compound; space group; lab value; functional; result
Li₃Au₂Tl; P4/mmm; -; r2SCAN; "D_calc 10.34 g/cm³; energy above the lowest-energy combination of other phases 5 meV/atom; cohesive energy E_c 2.71 eV per atom; DOS at E_F 0.27 per eV per atom"
NaAlO2; I-42d; NaAlO2 (β, Pna21): density = 2.74 g/cm³; r2SCAN; "D_calc 2.81 g/cm³; energy above the lowest-energy combination of other phases 12 meV/atom; cohesive energy E_c 5.39 eV per atom"
ordered Hf₀.₇₅Ti₀.₂₅O₂; I4̄2m; -; r2SCAN; "D_calc 9.04 g/cm³; energy above the lowest-energy combination of other phases 35 meV/atom; cohesive energy E_c 7.52 eV per atom"
K₂C₆Te; P3̄m1; -; r2SCAN+rVV10; "D_calc 2.87 g/cm³; cohesive energy E_c 5.89 eV per atom; DOS at E_F 0.319 per eV per atom"
CsGaCr₂O₈; C2/m; -; r2SCAN; "D_calc 3.63 g/cm³; energy above the lowest-energy combination of other phases -36 meV/atom; cohesive energy E_c 4.75 eV per atom"
Cu2Al3; P-3m1; -; r2SCAN; "D_calc 4.75 g/cm³; energy above the lowest-energy combination of other phases 30 meV/atom; cohesive energy E_c 3.90 eV per atom; DOS at E_F 0.19 per eV per atom"
K3Ba3AsP2; P-62m; -; r2SCAN+rVV10; "D_calc 3.73 g/cm³; energy above the lowest-energy combination of other phases 56 meV/atom; cohesive energy E_c 3.05 eV per atom"
RuIrSb₂; P2₁/c; -; r2SCAN; "D_calc 11.91 g/cm³; energy above the lowest-energy combination of other phases 101 meV/atom; cohesive energy E_c 4.83 eV per atom; DOS at E_F 0.19 per eV per atom"
Cs2IrReO8; I-42m; -; r2SCAN; "D_calc 4.85 g/cm³; energy above the lowest-energy combination of other phases 70 meV/atom; cohesive energy E_c 4.69 eV per atom"
TiGeO₄; Pmmm; -; r2SCAN; "D_calc 5.16 g/cm³; energy above the lowest-energy combination of other phases 21 meV/atom; cohesive energy E_c 5.87 eV per atom"
Ag₂ZnTeI₂; Pmn2₁; -; r2SCAN+rVV10; "D_calc 5.73 g/cm³; energy above the lowest-energy combination of other phases 41 meV/atom; cohesive energy E_c 2.57 eV per atom"
MgMo₂CH₄; P3̄m1; -; r2SCAN; "D_calc 5.92 g/cm³; energy above the lowest-energy combination of other phases 299 meV/atom; cohesive energy E_c 3.65 eV per atom; DOS at E_F 0.43 per eV per atom"
ThHg₃; Fm3̄m; ThHg3 (Ni3Sn type, P63/mmc): density = 14.39 g/cm³ (calculated from X-ray lattice parameters); r2SCAN; "D_calc 14.06 g/cm³; cohesive energy E_c 2.09 eV per atom; DOS at E_F 0.425 per eV per atom"
MgZrF₆ (magnesium hexafluorozirconate); Fm3̄m; -; r2SCAN; "D_calc 3.00 g/cm³; energy above the lowest-energy combination of other phases -3 meV/atom; cohesive energy E_c 5.55 eV per atom"
Hf5Si3N; Cmcm; -; r2SCAN+rVV10; "D_calc 11.29 g/cm³; energy above the lowest-energy combination of other phases 99 meV/atom; cohesive energy E_c 6.89 eV per atom; DOS at E_F 0.29 per eV per atom"
ScGaBr₆; P312; -; r2SCAN+D4; "D_calc 4.15 g/cm³; energy above the lowest-energy combination of other phases 44 meV/atom"
ZnSc₂S₄ thiospinel; -; -; r2SCAN+rVV10; "D_calc 3.30 g/cm³; energy above the lowest-energy combination of other phases 2 meV/atom; cohesive energy E_c 5.06 eV per atom"
ZnC₂N₄H₂; Pnnm; -; r2SCAN+rVV10; "D_calc 2.64 g/cm³; energy above the lowest-energy combination of other phases 144 meV/atom; cohesive energy E_c 4.61 eV per atom"
defect chalcopyrite cadmium thiogallate; I4̄; density = 4.03 g/cm³ (defect chalcopyrite); r2SCAN+rVV10; "D_calc 4.03 g/cm³; energy above the lowest-energy combination of other phases -30 meV/atom; cohesive energy E_c 3.66 eV per atom"
NaBrF₄ (sodium tetrafluorobromate); I4/mcm; -; r2SCAN; "D_calc 3.50 g/cm³; energy above the lowest-energy combination of other phases -80 meV/atom; cohesive energy E_c 2.66 eV per atom"
Na2SrSnS4; I-42m; Na2SrSnS4 (trigonal, R3c): density = 3.248 g/cm³ (calculated from X-ray cell); r2SCAN+rVV10; "D_calc 3.17 g/cm³; cohesive energy E_c 3.85 eV per atom"
FeOsAu3Al3; P4mm; -; r2SCAN; "D_calc 12.88 g/cm³; cohesive energy E_c 4.52 eV per atom; DOS at E_F 0.362 per eV per atom"
RbF (rubidium fluoride); P6₃/mmc; "RbF (Fm-3m): cohesive energy = 3.7 eV per atom (from formation heats); RbF (rock salt, Fm-3m): density = 3.843 g/cm³ (polycrystal)"; r2SCAN; "D_calc 3.92 g/cm³; cohesive energy E_c 3.66 eV per atom"
LiMgGa; P6̄2m; -; PBE; "D_calc 3.08 g/cm³; energy above the lowest-energy combination of other phases 3 meV/atom; cohesive energy E_c 2.14 eV per atom; DOS at E_F 0.31 per eV per atom"